formula & symmetry & system & theory & remark & result \\
\hline
(0001)-oriented rhombohedral PtAg surface & R-3m, rhombohedral & 9.4-Å-thick slab & DFT (PBEsol) & - & work function 4.9 eV \\
tetragonal ZrV2Ge2 & P4/mbm, tetragonal & - & r2SCAN meta-GGA & - & mass density 7.140 g/cm³; mean distance to the closest neighbouring atom 2.590 angstrom; lattice parameter a 6.890 angstrom; c-axis length 3.316 angstrom; average distance between Zr and its 4 nearest neighbours 2.701 angstrom \\
MgScGa & - & (110) film, about 9 Å thick, with La for the outermost Sc & DFT (PBEsol) & - & mean distance to the closest neighbouring atom 2.737 angstrom; vertical height h between the lowest and highest atoms 7.702 angstrom; nearest-neighbor distance between a substituted site and the rest of the film 2.956 angstrom \\
thortveitite-type calcium pyroarsenate & - & H(O) center (site 1 of 3), 1-in-21 replacement & rMS-RPBEl & doubtful: it includes the strain energy of another functional's geometry & substitution energy E_sub 2.9 eV \\